With SCAN+rVV10, we obtain for Ni2MgCa2 (P4/mbm) a density of electronic states g(E) within roughly 0.4 eV on either side of the Fermi level of 0.633 states/eV per atom.